We ran HSE06 on aluminum substituting for manganese in TlCuMnSe$_2$ (space group I-4m2) (on 1 of 5 sublattice sites) (remark: not the ground state; doubtful: the moment doesn't fit the electron count, so bands are partly filled on this k-mesh) and found that its calculated widest gap near the Fermi level is 1.449 eV, its calculated gap between filled and empty levels is 0.000 eV, its net spin moment of the cell is 19.75 μB and its largest spin moment on one atom is 4.388 μB.

We ran HSE06 on oxygen substituting for nitrogen in barium hydride nitride (Ba$_2$NH) (space group R3m) (on 1 of 7 sublattice sites) and found that its calculated widest gap near the Fermi level is 2.233 eV and its calculated gap between filled and empty levels is 0.000 eV.

When magnesium ditelluride (MgTe$_2$) (space group Pnnm) is calculated with HSE06, the calculated widest gap near the Fermi level is 1.482 eV and the calculated gap between filled and empty levels is 1.482 eV.

When Mg substituting for K in KCdN3O6 (space group R3) (1 in 4) is calculated with PBEsol, the calculated widest gap near the Fermi level is 1.952 eV and the calculated gap between filled and empty levels is 0.103 eV.

We ran HSE06 on a neutral O vacancy (site 4 of 5) in Na3LiWO5 (space group P-1) (40-atom cell) and found that its calculated widest gap near the Fermi level is 2.895 eV and its calculated gap between filled and empty levels is 2.201 eV.

When MgZn$_2$Se$_2$Te (space group P3m1) is calculated with HSE06, the calculated widest gap near the Fermi level is 1.374 eV and the calculated gap between filled and empty levels is 1.374 eV.

We ran rev-vdW-DF2 on a neutral vacant tellurium site (site 1 of 7) in Pb$_2$Cd$_5$Te$_7$ (space group P1) (calculated in a cell of 28 atoms) and found that its calculated widest gap near the Fermi level is 0.661 eV and its calculated gap between filled and empty levels is 0.661 eV.

We ran HSE06+D3(BJ) on SnP$_2$O$_6$F$_2$ (space group P-3) and found that its calculated widest gap near the Fermi level is 6.635 eV and its calculated gap between filled and empty levels is 6.635 eV.

When YSeF (space group P-6m2) is calculated with r2SCAN0, the calculated widest gap near the Fermi level is 3.329 eV and the calculated gap between filled and empty levels is 3.329 eV.

When ordered Cd$_{0.25}$Hg$_{0.75}$Se (space group Pmn2$_1$) is calculated with HISS, the calculated widest gap near the Fermi level is 0.653 eV and the calculated gap between filled and empty levels is 0.653 eV.

When a neutral vacant tellurium site (site 4 of 5) in Zn$_6$SeTe$_5$ (space group Pm) (calculated in a cell of 24 atoms) is calculated with LDA, the calculated widest gap near the Fermi level is 0.467 eV and the calculated gap between filled and empty levels is 0.467 eV.

We ran HSE06 on a neutral Ru vacancy in Ta2RuNiSi2 (space group R3m) (24-atom cell) and found that its calculated widest gap near the Fermi level is 0.518 eV and its calculated gap between filled and empty levels is 0.000 eV.

We ran DD-r2SCANH on gold substituting for gallium in zinc-blende gallium mononitride (on 1 of 16 sublattice sites) and found that its calculated widest gap near the Fermi level is 1.327 eV, its calculated gap between filled and empty levels is 0.000 eV, its net spin moment of the cell is 2 μB and its largest spin moment on one atom is 0.500 μB. When undoped GaN (zincblende, F-43m) is measured, the band gap is 3.3 eV (0 K, direct).

When As substituting for Se in MgAl2Se4 (space group P-42m) (1 in 16) is calculated with AM05 (remark: doubtful), the calculated widest gap near the Fermi level is 1.006 eV.

When a neutral vacant silver site in ScAgSnS$_4$ (space group Imma) (calculated in a cell of 28 atoms) is calculated with HSE06, the calculated widest gap near the Fermi level is 0.995 eV and the calculated gap between filled and empty levels is 0.000 eV.

When HfSiC$_2$ (space group P6$_3$mc) is calculated with HSE12, the calculated widest gap near the Fermi level is 1.920 eV and the calculated gap between filled and empty levels is 1.920 eV.